Calculations on ordered W₀.₅Mo₀.₅ [#67] with r2SCAN yield a nearest neighbours (Mo–Mo) of 2.73 Å and a nearest neighbours (W–Mo) of 2.74 Å.
Calculations on LaIrZnGe2 [I-4m2] with r2SCAN yield a nearest neighbours (Ir–Ge) of 2.51 Å, a nearest neighbours (Zn–Ge) of 2.51 Å and a nearest neighbours (La–Ge) of 3.24 Å.
Calculations on Sr₂ZrPd₃Sb₄ [#115] with r2SCAN yield a nearest neighbours (Pd–Sb) of 2.70 Å, a nearest neighbours (Zr–Sb) of 2.83 Å and a nearest neighbours (Sr–Pd) of 3.48 Å.
With r2SCAN, we obtain for Ca₂RhPt₃Sn₄ [#115] a nearest neighbours (Pt–Sn) of 2.61 Å, a nearest neighbours (Rh–Sn) of 2.64 Å and a nearest neighbours (Ca–Sn) of 3.38 Å.
Calculations on MgCoGa₅ [#123] with r2SCAN yield a nearest neighbours (Co–Ga) of 2.44 Å, a nearest neighbours (Ga–Ga) of 2.59 Å and a nearest neighbours (Mg–Ga) of 2.87 Å.
With r2SCAN, we obtain for NdFe₄B₄ [#86] a nearest neighbours (B–B) of 1.75 Å, a nearest neighbours (Fe–B) of 2.02 Å and a nearest neighbours (Nd–B) of 2.79 Å.
With r2SCAN, we obtain for Gd₂Re₃B₆ [#15] a nearest neighbours (B–B) of 1.79 Å, a nearest neighbours (Re–B) of 2.11 Å and a nearest neighbours (Gd–B) of 2.69 Å.
With r2SCAN, we obtain for LiMnUS4 [Imma] a nearest neighbours (Li–S) of 2.49 Å, a nearest neighbours (Mn–S) of 2.57 Å and a nearest neighbours (U–S) of 2.57 Å.
With r2SCAN, we obtain for CeRhSi2 [Cmcm] a nearest neighbours (Rh–Si) of 2.36 Å and a nearest neighbours (Ce–Si) of 3.18 Å.
With r2SCAN+rVV10, we obtain for CaS₂O₃·6H₂O [#2] a nearest neighbours (H–O) of 0.97 Å, a nearest neighbours (S–O) of 1.47 Å, a nearest neighbours (S–S) of 2.02 Å and a nearest neighbours (Ca–O) of 2.36 Å.
With r2SCAN, we obtain for Pd6Cu5Sn [Cmmm] a nearest neighbours (Pd–Cu) of 2.58 Å and a nearest neighbours (Pd–Sn) of 2.65 Å.
Calculations on Ba2Ce3Se8 [C2/m] with r2SCAN+rVV10 yield a nearest neighbours (Ce–Se) of 2.80 Å and a nearest neighbours (Ba–Se) of 3.20 Å.
With r2SCAN, we obtain for Li₂Mn₂N₃ [#12] a nearest neighbours (Mn–N) of 1.78 Å and a nearest neighbours (Li–N) of 2.15 Å.
With r2SCAN, we obtain for TaPt₃ [#59] a nearest neighbours (Ta–Pt) of 2.77 Å and a nearest neighbours (Pt–Pt) of 2.78 Å.
Calculations on Rb₃TaTe₂Se₂ [#42] with r2SCAN+rVV10 yield a nearest neighbours (Ta–Se) of 2.38 Å, a nearest neighbours (Ta–Te) of 2.65 Å and a nearest neighbours (Rb–Se) of 3.39 Å.
Calculations on Ca₂Pd₄Ge₃Bi [#115] with r2SCAN yield a nearest neighbours (Pd–Ge) of 2.42 Å, a nearest neighbours (Pd–Bi) of 2.74 Å and a nearest neighbours (Ca–Pd) of 3.29 Å.